First-principles data

With RPBE, we obtain for IrRhAl2 [P4/mmm] a theoretical energy gap of 0.00 eV. Calculations on GaAlPSb [Pmm2] (under uniaxial strain of -3.6% in the [010] direction) with TPSS yield a strain energy per atom of 11.38 meV atom⁻¹ and a uniaxial normal stress (compression negative) of -4.041 GPa.